First-principles data

crystal; space group; theory; computed energy gap including spin-orbit interaction [eV]
SrRhPt2Ga4; R-3m; r2SCAN; 0.00
LaPt3As; I4mm, No. 107; HSE06; 0.00
HfSnAs2; P-6m2; r2SCAN; 0.00
Ca2IrGa3; P6_3/mmc, No. 194; r2SCAN; 0.00
Li2MgTl; Fm-3m, No. 225; r2SCAN; 0.00
Ga2BiAs; I-42d, No. 122; HSE06; 0.00
Ba2Pd3ZnSb4; P-4m2, No. 115; HSE06; 0.00
In4BiTe2; I41/amd; r²SCAN+rVV10; 0.00
Ru2Rh3Pt; Cmcm, No. 63; r2SCAN; 0.00
Ac4BCl5; Immm, No. 71; r²SCAN+rVV10; 0.00
RhPt; I4_1/amd, No. 141; r2SCAN; 0.00
Hf3IrAl3Ge2; P-62m; r2SCAN; 0.00